clean Ru(0001), (cyclopentadienyl)trimethoxohafnium adsorbed on a full inhibitor layer of acetic acid (bound by AcOH → C2H3O2* + ½ H2; 7.6 per nm²), 1.57 nm² cell / r2SCAN+rVV10 / shortest distance from the molecule's Hf to an inhibitor's H 3.32 Å / z-position of the precursor Hf relative to the top heavy atom of the undisturbed layer 3.7 Å / net Bader charge of the adsorbed molecule 0.00 e
amorphous HfO2 surface bearing 6.7 OH groups per nm², (cyclopentadienyl)tris(dimethylamido)hafnium adsorbed on a full inhibitor layer of hexanethiol (bound by HexSH + OH* → C6H13S* + H2O; 4.2 per nm²), 1.19 nm² cell / r2SCAN+rVV10 (remark: one patch of a glass that a learned potential made) / shortest distance from the molecule's Hf to an inhibitor's H 3.26 Å / z-position of the precursor Hf relative to the top heavy atom of the undisturbed layer 1.8 Å / net Bader charge of the adsorbed molecule 0.02 e
clean W(110), methoxo(methyl)bis(methylcyclopentadienyl)hafnium adsorbed on a full inhibitor layer of ethanol (bound by EtOH → C2H5O* + ½ H2; 6.7 per nm²), 1.48 nm² cell / r2SCAN+rVV10 / shortest distance from the molecule's Hf to an inhibitor's H 3.35 Å / z-position of the precursor Hf relative to the top heavy atom of the undisturbed layer 3.3 Å / net Bader charge of the adsorbed molecule 0.00 e
clean TiN(100), tetrakis(dimethylamido)hafnium adsorbed on a full inhibitor layer of butanal (bound by butanal → C4H7O* + ½ H2; 5.6 per nm²), less one molecule per cell,, 1.78 nm² cell / r2SCAN+rVV10 / shortest distance from the molecule's Hf to an inhibitor's H 3.09 Å / z-position of the precursor Hf relative to the top heavy atom of the undisturbed layer 1.8 Å / net Bader charge of the adsorbed molecule 0.02 e